Q: What does PBEsol give for a neutral vacant gallium site (site 2 of 2) in CuGa5Te8 (P-42m) (28-atom cell, from the pure elements)?
A: The E_f is 1.94 eV.

Task: estimate the HSE06 result for the neutral tin self-interstitial in BaCuSn (P63/mmc) (24-atom cell, from the pure elements) (remark: doubtful: it includes the strain energy of another functional's geometry).
Answer: E_f -0.44 eV

Q: What does MACE-MPA-0 (machine-learned potential) give for a neutral In vacancy (site 2 of 2) in In2GaAl3N6 (Pm) (24-atom cell, from the pure elements)?
A: The E_f is 5.81 eV.

Task: estimate the PBEsol result for a neutral vacant silver site (site 5 of 5) in Ag14InSn (P4/mmm) (32-atom cell, from the pure elements).
Answer: E_f 0.76 eV

Q: What does PBEsol give for a neutral Ag-on-Sn antisite (5-fold site) in Ba2Ag4Sn3Bi (P-4m2) (30-atom cell, from the pure elements)?
A: The E_f is 1.11 eV.

Task: estimate the MACE-MPA-0 (machine-learned potential) result for a neutral vacant cadmium site (next to 2 S and 2 Se) in Cd2Zn4S5Se (Cm) (36-atom cell, from the pure elements).
Answer: E_f 2.23 eV

Task: estimate the LDA result for a neutral Br vacancy (2-fold site) in CaTl2Br4 (P-1) (35-atom cell, from the pure elements) (remark: doubtful: it includes the strain energy of another functional's geometry).
Answer: E_f 4.46 eV

Q: What does HSE06 give for a neutral vacant gallium site (site 5 of 5) in SrAg3Ga9 (P-1) (26-atom cell, from the pure elements) (remark: doubtful: it includes the strain energy of another functional's geometry)?
A: The E_f is 0.32 eV.

Task: estimate the SevenNet-l3i5 (machine-learned potential) result for a neutral tin-on-palladium antisite (site 3 of 5) in CrPd12Sn3 (P4/mmm) (32-atom cell, from the pure elements).
Answer: E_f 1.05 eV

Task: estimate the HSE06 result for a neutral vacant selenium site in CuIn2S2Se2 (C2) (35-atom cell, from the pure elements) (remark: doubtful: it includes the strain energy of another functional's geometry).
Answer: E_f -0.09 eV

Q: What does MACE-MPA-0 (machine-learned potential) give for a neutral tin-on-zinc antisite in Ca2ZnSn (P4/mmm) (32-atom cell, from the pure elements)?
A: The E_f is -0.56 eV.

Task: estimate the PBEsol+D3(BJ) result for a neutral aluminum-on-gallium antisite in GaAl3P2As2 (P-4m2) (32-atom cell, from the pure elements) (remark: doubtful: it includes the strain energy of another functional's geometry).
Answer: E_f -0.32 eV

Q: What does PBEsol give for a neutral chromium-on-titanium antisite (site 2 of 2) in Ti4VCrN6 (C2/m) (24-atom cell, from the pure elements) (remark: doubtful)?
A: The E_f is 2.77 eV.

Task: estimate the PET-OMAD-S (machine-learned potential) result for a neutral vacant selenium site in KAuCdSe2 (P-1) (30-atom cell, from the pure elements).
Answer: E_f 1.81 eV

Q: What does TM give for a neutral vacant sulfur site (4-fold site) in CaSn2S5 (Pmmn) (32-atom cell, from the pure elements) (remark: doubtful: it includes the strain energy of another functional's geometry)?
A: The E_f is 1.83 eV.

Q: What does LDA give for a neutral Sb vacancy (site 2 of 4) in In5AsSb4 (Cm) (30-atom cell, from the pure elements) (remark: doubtful: it includes the strain energy of another functional's geometry)?
A: The E_f is 2.64 eV.

Q: What does PET-OMat-S (machine-learned potential) give for a neutral copper-on-tungsten antisite (site 2 of 3) in W4IrCuAl10 (P4/mmm) (32-atom cell, from the pure elements)?
A: The E_f is -0.08 eV.

Task: estimate the r2SCAN result for a neutral interstitial oxygen atom in Au2Zn3Sn2 (P63/mmc) (42-atom cell, from the pure elements).
Answer: E_f -1.70 eV

Task: estimate the r2SCAN result for a neutral potassium-on-sodium antisite in CsKNaP (P-3m1) (32-atom cell, from the pure elements).
Answer: E_f 0.40 eV

Q: What does r2SCAN give for a neutral vacant copper site (next to 12 Cu, 1 La and 1 Ni) in LaNiCu11 (P-1) (26-atom cell, from the pure elements)?
A: The E_f is 0.92 eV.

Task: estimate the HSE06 result for a neutral vacant selenium site (site 2 of 3) in W3MoS2Se6 (P-6m2) (36-atom cell, from the pure elements) (remark: doubtful: it includes the strain energy of another functional's geometry).
Answer: E_f 3.14 eV

Task: estimate the SevenNet-l3i5 (machine-learned potential) result for a neutral vacant titanium site in ZrTi3C2 (P-3m1) (36-atom cell, from the pure elements).
Answer: E_f 3.61 eV

Task: estimate the HSE06 result for a neutral rhodium-on-germanium antisite in RhPtGe (F-43m) (24-atom cell, from the pure elements) (remark: doubtful: it includes the strain energy of another functional's geometry).
Answer: E_f 4.12 eV

Task: estimate the SevenNet-0 (machine-learned potential) result for a neutral interstitial copper atom in Ba2SrReO6 (C2/m) (30-atom cell, from the pure elements).
Answer: E_f 3.03 eV